Calculated properties

* Ni₅PdFe₂ [Pbam], under biaxial strain of +0.5% in the (001) plane: MACE-MPA-0 (machine-learned potential) V/N 11.9 Å3/atom
* SrBi2O6 [P-31m], at 2.5 GPa: DD-RSH-CAM calculated Eg (direct) 4.245 eV
* MnCoGe [P63/mmc], -0.75% uniaxial strain along [11-20]: MACE-MPA-0 (machine-learned potential) strain energy per atom 0.530 meV per atom, uniaxial stress (+ tensile, − compressive) -1.795 GPa
* ZrSc₈N₆ [R3̄], pressurized to 3 GPa: r²SCAN a 5.540 Å, c-axis lattice parameter 23.56 Å, crystallographic density Dx 4.255 g cm⁻³, avg. NN distance rNN 2.184 Å, smallest first-neighbour distance of zirconium 2.283 Å, first-shell Zr bond distance (max.) 2.283 Å
* ZrSe₂, free-standing 2D crystal: HSE06 calculated Eg (direct) 1.936 eV
* C4H5N2O3P [P21/c], at 1 GPa: LDA conduction-band effective mass 2.48 m_0
* α-UNa₂O₄, under +3% shear between [100] and [010]: r²SCAN static dielectric constant κ 10.3
* Mg4Au3Pb [R-3m]: BLYP V/N 21.1 Å3/atom
* C₆H₅FN₂ [P1̄], pressurized to 3 GPa: rVV10 V/N 8.7 Å3/atom
* NbTaCN [C2]: SevenNet-l3i5 (machine-learned potential) Voigt–Reuss–Hill shear modulus 108.1 GPa, modulus of elasticity (Hill average) 288.6 GPa, frequency of the highest optical mode at Γ in the computed cell 698.2 1/cm, energy relative to the ordered C2/m structure -2.032 meV per atom, VRH Poisson's ratio 0.335, aggregate compressional wave velocity VP 6.268 km s⁻¹
* WNb₂Hf₂C₅ [R3m], under biaxial strain of -0.8% in the (0001) plane: GGA-PBEsol average DOS within approximately ±0.2 eV of the Fermi level 0.265 states/eV per atom, strain energy per atom 2.767 meV per atom, mean in-plane stress σ∥ (positive = tensile) -4.972 GPa
* Ni₆Ru₄Co₃Fe [Pm]: GGA-PBEsol E_form 0.13 eV/atom
* cubic KCdF3 [Pm-3m]: HSE06 calculated bandgap 5.07 eV
* NbCo3NiAg [R3m]: GGA-PBEsol a 4.672 Å, c-axis lattice parameter 11.63 Å, crystallographic density Dx 9.885 g cm⁻³, avg. NN distance rNN 2.473 Å
* ordered Sr₀.₈Ba₀.₂O [I4/m]: rigid-ion Morse (force field) Voigt–Reuss–Hill shear modulus 38.18 GPa, modulus of elasticity (Hill average) 97.11 GPa, elastic stiffness constant C11 146.6 GPa, elastic stiffness constant C12 41.74 GPa, elastic stiffness constant C13 25.47 GPa, elastic stiffness constant C33 159.5 GPa
* ordered Sn₀.₂Ge₀.₈Se [Immm]: r²SCAN a 4.023 Å, b 5.710 Å, c-axis lattice parameter 20.22 Å, crystallographic density Dx 5.750 g cm⁻³, avg. NN distance rNN 2.790 Å
* BeCdSnO4 [I-4]: SevenNet-0+D3(BJ) (machine-learned potential) (remark: without LO-TO splitting) highest optical phonon frequency at Γ 731 1/cm
* PbZrSr₂O₆ [P2₁/c]: MS1 calculated Eg (direct) 2.845 eV
* InPd₂Pu₂ [P4/mbm]: PET-OMat-S (machine-learned potential) (remark: not the ground state) V/N 22.8 Å3/atom
* FeNaRb₂Br₆ [Fm3̄m]: PET-OMat-S (machine-learned potential) (remark: not the ground state) V/N 33.1 Å3/atom
* C₁₄H₁₈Ag₂Cl₄N₂ [C2/m], under biaxial strain of -3% in the (001) plane: r2SCAN+D3(BJ) V/N 10.6 Å3/atom
* W₃TaSSe₇ [P3m1]: GFN1-xTB (tight binding) V/N 18.4 Å3/atom
* Cd₂PbK₂Te₄ [C2/m]: B1WC calculated Eg (direct) 2.158 eV
* rhombohedral AlLaO₃ [R3̄c]: GGA-PBEsol E_form -3.45 eV/atom [experiment: formation enthalpy = -1801.6 kJ/mol (perovskite, 298 K)]